[r2SCAN] F4FrZn [I4/mcm]: main component Vzz of the EFG tensor at Fr = 2.49 ×10²¹ V/m², asymmetry parameter of the electric field gradient at Fr = 0.02, main component Vzz of the EFG tensor at Zn = 1.79 ×10²¹ V/m², asymmetry parameter of the electric field gradient at Zn = 0.78, absolute value of the nuclear quadrupole coupling constant of zinc = 5.28 MHz, highest-frequency Zn NQR line = 1.45 MHz